With r2SCAN, we obtain for the (001) surface of β-FeB [Pnma] (ending in FeB over FeB) a surface energy per unit area of 2.73 J m-2.
With HSE06, we obtain for MnSb2F12 [P-1] a computed energy band gap of an isolated layer of 4.83 eV.
With r2SCAN, we obtain for the (11-20) surface plane of hexagonal SrTa4O11 [P6_322] (terminated by 2 O, with a half-occupied layer of O, 2 Ta, TaO2 and 2 O beneath) a surface energy per unit area of 1.10 J m-2.
Calculations on Sm on Cd's site in Cd2ZnSe3 [Imm2] (in the growth that favours it most) with r2SCAN+rVV10 with HSE06 band edges yield an E_form (E_F at midgap) of 0.90 eV.
With r2SCAN, we obtain for the (10-10) surface of Y2PtSi3 [P6/mmm] (ending in 2 Y over PtSi) a work function Φ of 2.47 eV.
Calculations on a dilute Al solute in cubic In4Sb3As [P-43m] with r2SCAN+rVV10 (remark: it replaces In; with a chemical potential of -0.4 eV for the replaced atom) yield an enthalpy of dissolution of the solute from its elemental form of -0.51 eV.
With r2SCAN, we obtain for the (1 1 1) surface plane of cubic MgAg2Zn [Fm-3m] (terminated by a half-occupied layer of Mg, with Ag beneath) a surface energy per unit area of 1.17 J m-2.
Calculations on a random alloy of SrGa2.5Al1.5O7 [C2/c] with HSE06 yield a computed VBM–CBM gap of 4.75 eV.
Calculations on the (010) surface of WMoO6 [Amm2] (ending in half a plane of O over WMoO2, from the bulk band edges) with r2SCAN yield an electron affinity of 6.18 eV.
With r2SCAN, we obtain for triclinic Ga7AlO12 [P-1] a mean atomic volume of 10.3 Å³ per atom.
Calculations on Se vacancy in Y2TeSe2 [Immm] with r2SCAN+rVV10 with HSE06 band edges (remark: further charges may be stable) yield a number of singly occupied orbitals in the +2 charge state of 0.00, a number of singly occupied orbitals in the +1 charge state of 1 and a number of singly occupied orbitals in the 0 charge state of 0.00.
With r2SCAN, we obtain for Mg hopping between interstitial positions in rutile titanium dioxide (+2 charge state) a barrier to migration in the [0 0 1] direction of 0.38 eV and an upper bound on the 3D migration barrier of 0.79 eV.
Calculations on the O self-interstitial (O_i) in eulytite-type bismuth germanate (in the growth that favours it most) with r2SCAN with HSE06 band edges (remark: further charges may be stable) yield an E_form (E_F at midgap) of 1.33 eV.
Calculations on an In vacancy defect (Vac_In) in chalcopyrite-ordered InGaAs2 with r2SCAN+rVV10 with HSE06 band edges yield a (+1/−3) charge transition level above the VBM of 0.52 eV and a (+1/−3) charge transition level below the CBM of 0.34 eV.
Calculations on the (001) surface of NbV2S [Cmcm] (ending in NbS over V and, on the other side, ending in V over V) with r2SCAN yield an average surface energy of 2.24 J m-2 and a mean tensile surface stress averaged over in-plane directions of 2.6 N/m.
Calculations on a random alloy of Mn0.25Sc0.75CoSi [Pnma] with r2SCAN yield a mean atomic volume of 13.9 Å³ per atom.